r2SCAN+rVV10 gives C12H8CuN10 (space group P2_1/c, monoclinic) an average Bader charge of Cu of 1.26 e, an average Bader charge of C of 0.98 e, an average Bader charge of N of -1.39 e and an average Bader charge of H of 0.11 e.

r2SCAN gives Sr2Rh12P7 (space group P-3, trigonal) a PDOS(EF) of strontium 4d orbitals per eV per atom of Sr of 0.24, a PDOS(EF) of rhodium 4d orbitals per eV per atom of Rh of 0.79 and a PDOS(EF) of phosphorus 3p orbitals per eV per atom of P of 0.30.

r2SCAN gives DyPtP (space group P-6m2, hexagonal) a real permittivity ε′ at 633 nm of 1.9 and an imaginary part of the relative permittivity at 633 nm of 14.

r2SCAN gives YbNiH3 (space group Pm-3m, cubic) a 5d orbital population per Yb atom (occupied states) of 1.9, an EF-referenced center of mass of the occupied Yb 5d partial DOS of -5.33 eV, a 4f orbital population per Yb atom (occupied states) of 13.8, an EF-referenced center of mass of the occupied Yb 4f partial DOS of -0.27 eV, a 3d orbital population per Ni atom (occupied states) of 8.9 and an EF-referenced center of mass of the occupied Ni 3d partial DOS of -2.31 eV.

r2SCAN predicts that Hf3Zr3MnTe2 (space group P-62m, hexagonal) has a ρλ along the worst axis of 68.4 ×10⁻¹⁶ Ω m² and a spin polarisation of the current of 36 %.

r2SCAN gives Y3RhPt2GaSn2 (space group Amm2, orthorhombic) an elastic stiffness C11 of 141 GPa, an elastic stiffness C12 of 100 GPa, an elastic stiffness C13 of 100 GPa, an elastic stiffness C22 of 184 GPa, an elastic stiffness C23 of 72.9 GPa and an elastic stiffness C33 of 187 GPa.

r2SCAN+rVV10 predicts that Ag4Br5F2 (space group C2/m, monoclinic) has a bare plasma frequency ωpl of 1.73 eV, a √⟨v_F²⟩ of 2.47 ×10⁵ m/s, a product of resistivity and mean free path of 49.4 ×10⁻¹⁶ Ω m², a lowest free-carrier plasma energy of 0.28 eV, a maximum plasma frequency of 2.84 eV and a ρλ product along the best axis of 20.4 ×10⁻¹⁶ Ω m².

r2SCAN+U predicts that ZnMnRuO6 (space group P4_2nm, tetragonal) has a compression modulus of 205 GPa.